DFT results

BiAgSr [P63/mmc, hexagonal] | LDA | frequency of the lowest Γ-point optical mode (negative values denote imaginary frequencies) -36.53 cm⁻¹